| compound | symmetry | system | theory | result |
|---|---|---|---|---|
| tetragonal Mn₂SrAs₂ | I4/mmm, #139 | - | r2SCAN meta-GGA | net spin moment 0.00 μ_B/atom |
| monoclinic SnHf₃O₈ | P2, #3 | - | G0W0 with the Bethe-Salpeter equation (from r2SCAN) | lowest zero-momentum exciton energy E_X (G0W0/BSE) 5.58 eV; calculated excitonic binding energy entering the optical bandgap 0.61 eV |
| tetragonal LiSiBO₄ | I-4, #82 | - | r2SCANh | net spin moment 0.00 μ_B/atom |
| RbMg4Sn3 | P4/mmm | (001) surface | r2SCAN meta-GGA | electron work function 2.89 eV |
| monoclinic MgCu₂SiTe₃S | Cm, #8 | - | HSE06 hybrid DFT | calculated minimum direct band gap 1.78 eV; crystal density 4.85 g/cm3; E_hull (compound itself excluded from the hull) 51 meV per atom |
| tetragonal GaRh₅Zr₂ | P4/mmm, #123 | - | r2SCAN meta-GGA | mean atomic volume 15.2 Å3/atom |
| rutile SnO₂ | P4₂/mnm, #136 | - | r2SCAN meta-GGA | energy required to liberate one O₂ molecule 5.61 eV per molecule; relative mass loss Δm/m_0 for the first O₂ release step 21.2 % |
| tetragonal ZnRu₅Si₄ | P4/mmm, #123 | - | r2SCAN meta-GGA | mean atomic volume 12.6 Å3/atom |
| orthorhombic Al₇Ag₄La₂Ca | Immm, #71 | - | r2SCAN meta-GGA | shear modulus 45.2 GPa; Young's modulus (Y) 113 GPa |
| triclinic C₄P₂F₁₂ | P-1, #2 | - | r2SCAN+rVV10 | mean atomic volume 12.9 Å3/atom |
| orthorhombic AlSiCN | Pca2₁, #29 | - | HSE06 hybrid DFT | calculated E_gap 4.30 eV |
| alpha-BaTiP₂O₈ | - | - | r2SCAN meta-GGA | ΔE_f -2.97 eV/atom |